Simulation summary

At the PBEsol level, Si substituting for Mo at the Σ3 (111)[1-10] symmetric tilt grain boundary in bcc Mo (one Si atom per 0.17 nm² of boundary, pulled along its normal at 0 K with the lateral lattice held, 30-site bicrystal 4.5 Å across at its narrowest with boundaries 14 Å apart) (remark: not checked against measurements) shows a change in ideal tensile strength relative to the clean grain boundary of -21.4 %.